DFT results

Formula	Space group	Method	V/N [A^3/atom]
Ca2Zn(PO4)2·2H2O	P-1	r2SCAN+rVV10	9.6